Simulation summary

The band of the O-H stretch of OH bonded to Si (one mode per cell) at the reacting site after the step O-HfBr3* + NH3 → O-HfBr2(NH2)* + HBr (earlier: HfBr4 binds at O-H and loses Br as HBr) on α-cristobalite SiO2(101) with 4.9 single silanols per nm² (1.6 nm² cell) was studied in r²SCAN+rVV10 (remark: such values missed their lab check in r2SCAN+rVV10; the product may have lower forms), where its harm. freq. equals 3828 1/cm, its Morse-corrected vibrational frequency equals 3642 1/cm and its harmonic freq. (deuterated, H → D) equals 2787 1/cm.